Computed values

ZrMo2O8 [C2/m, #12], Nb_Mo by r2SCAN+rVV10 with HSE06 band edges -> transition level above valence band (+3/+2) 0.49 eV, transition level below conduction band (+3/+2) 3.80 eV
RuGa2 [Fddd, #70], Sn_Ga by r2SCAN with HSE06 band edges -> transition level above valence band (+1/0) 0.58 eV, transition level below conduction band (+1/0) 0.01 eV
corundum-type In2O3 [R-3c], C on O's site by HSE06 (remark: further charges may be stable) -> transition level above valence band (+4/+3) 2.01 eV, transition level below conduction band (+4/+3) 0.73 eV, transition level above valence band (+3/+2) 2.49 eV, transition level below conduction band (+3/+2) 0.25 eV, transition level above valence band (+2/+1) 2.66 eV, transition level below conduction band (+2/+1) 0.07 eV
CaCuSF [P4/nmm, #129], Cl_S by r2SCAN with HSE06 band edges (remark: further charges may be stable) -> transition level above valence band (+1/-1) 2.20 eV, transition level below conduction band (+1/-1) 0.69 eV
high-pressure clinoenstatite (MgSiO3) [C2/c], P on Si's site by DD-RSH-CAM -> transition level above valence band (+1/-1) 6.72 eV, transition level below conduction band (+1/-1) 2.27 eV
AgScSe2 [P-3m1, #164], As_Se by r2SCAN with HSE06 band edges -> transition level above valence band (0/-1) 0.21 eV, transition level below conduction band (0/-1) 1.31 eV
YBiO3 [R3c, #161], Y_i by HSE06 -> transition level above valence band (+3/+1) 2.61 eV, transition level below conduction band (+3/+1) 1.69 eV
ScSbTe3 [Pnma, #62], N_Te, on the 4c site with fractional coordinates (0.49, 0.25, 0.62) by r2SCAN+rVV10 with HSE06 band edges -> transition level above valence band (0/-1) 0.01 eV, transition level below conduction band (0/-1) 1.14 eV